| Compound | Symmetry | Case | Method | Remark | Result |
|---|---|---|---|---|---|
| In3AlP2AsSb | P1, triclinic | uniaxially strained by +2% along [010] | r²SCAN | - | lowest zone-centre optic mode frequency (negative when imaginary) 61.09 cm⁻¹ |
| BeCdGeS3O | P1 | -1% biaxial strain in the (010) plane | MACE-MPA-0 (machine-learned potential) | - | energy relative to the unstrained structure 1.211 meV atom⁻¹; average in-plane normal stress (+ tensile, − compressive) -1.027 GPa |
| D022 TiAl3 | I4/mmm | - | LDA | - | lowest zone-centre optic mode frequency (negative when imaginary) 202.8 cm⁻¹ |
| Zn3Cd4S6Se | R3m, rhombohedral | - | Stillinger-Weber (force field) | - | average volume per atom 22.9 Å^3/atom |
| Sn3ZrO8 | Pmmm, orthorhombic | - | PET-OMat-S (machine-learned potential) | - | average volume per atom 12.8 Å^3/atom |
| Pb2SiO4 | I4/mmm | - | GGA-PBEsol | without LO-TO splitting | highest optical phonon frequency at Γ 653 cm⁻¹ |
| ordered Ga0.4Al0.6N | R3m, rhombohedral | - | GGA-PBEsol | - | formation enthalpy -1.14 eV/atom |
| ordered ScSe0.75S0.25 | Pm-3m, cubic | - | GGA-PBEsol | doubtful: the k-mesh, or the interpolation on it, may be too coarse | average DOS within approximately ±0.2 eV of the Fermi level 0.558 states/eV per atom |